Calculated properties

HSE12s gives CsHgTlCl₆ (P312) a theoretical Eg^dir of 3.544 eV.
GGA-PBEsol gives Pd₄NiCuSn₂ (Pmmm) (+4.5% shear strain between [010] and [001]) a lowest zone-centre optic mode frequency (negative when imaginary) of 89.00 cm⁻¹.
rev-vdW-DF2 predicts that Mo₂ZrSe₅Te (P3m1) has an electronic density of states near the Fermi level (within about 0.2 eV) of 0.397 states/eV per atom.
HSE gives ilmenite-type zinc metatitanate (R-3) (+1% biaxial strain in the (0001) plane) (remark: doubtful) a direction-averaged hole mass mh (harmonic mean) of 1.387 m_e.